First-principles data

## BeZnGe2As4 (I-4)
DFT (r2SCAN) results
mean electron effective mass: 0.24 electron masses

## YNbO<sub>2</sub>(SeO<sub>3</sub>)<sub>2</sub> (Cmce)
DFT (r2SCAN) results
mean electron effective mass: 2.60 electron masses

## KAgTeF<sub>6</sub> (P3)
DFT (r2SCAN) results
mean electron effective mass: 2.00 electron masses

## Ba<sub>2</sub>PmAg<sub>5</sub>S<sub>6</sub> (C2/m)
DFT (r2SCAN) results
mean electron effective mass: 0.60 electron masses